DFT results

VNiRhPd (space group I-4m2) | r²SCAN | saturation magnetic polarisation Js: 0.046 T | spin polarisation at the Fermi level: -65 %
FePd15Bi4 (space group P4/mmm) | r²SCAN | saturation magnetic polarisation Js: 0.14 T | spin polarisation at the Fermi level: -22 %
K2NiWO2(PO4)2 (space group P41212) | r2SCAN+U | saturation magnetic polarisation Js: 0.10 T
Ca2YRhO6 (space group P21/c) | r²SCAN | saturation magnetic polarisation Js: 0.18 T | spin polarisation at the Fermi level: -100 %
Ni2Se3 (space group P-31c) | r²SCAN | saturation magnetic polarisation Js: 0.040 T | spin polarisation at the Fermi level: 59 %
Na3Mn2ScSe6 (space group C2/m) | r²SCAN | saturation magnetic polarisation Js: 0.35 T | spin polarisation at the Fermi level: 100 %
CaNiO(AsO4) (space group P212121) | r2SCAN+U | saturation magnetic polarisation Js: 0.12 T
Y2V4Ga3C3 (space group C2/c) | r²SCAN | saturation magnetic polarisation Js: 0.044 T | spin polarisation at the Fermi level: 11 %
Ba3Zn (space group Pnma) | r²SCAN | saturation magnetic polarisation Js: 0.015 T | spin polarisation at the Fermi level: -12 %
Pd12Au3In (space group P4/mmm) | r²SCAN | saturation magnetic polarisation Js: 0.016 T | spin polarisation at the Fermi level: -6 %
CuMn2Se4 (space group Fd-3m) | r²SCAN | saturation magnetic polarisation Js: 0.57 T | spin polarisation at the Fermi level: 97 %
Na3In3RhO8 (space group R-3m) | r²SCAN | saturation magnetic polarisation Js: 0.060 T
CrNi5Rh2 (space group Pbam) | r²SCAN | saturation magnetic polarisation Js: 0.24 T | spin polarisation at the Fermi level: -69 %
Zr2Pd3Al (space group P63/mmc) | r²SCAN | saturation magnetic polarisation Js: 0.15 T | spin polarisation at the Fermi level: 0.0 %
NaTl3Mn2Cl9 (space group P-3m1) | r2SCAN+U+rVV10 | saturation magnetic polarisation Js: 0.28 T | spin polarisation at the Fermi level: 100 %
Ti6MnP2 (space group P-62m) | r²SCAN | saturation magnetic polarisation Js: 0.28 T | spin polarisation at the Fermi level: 11 %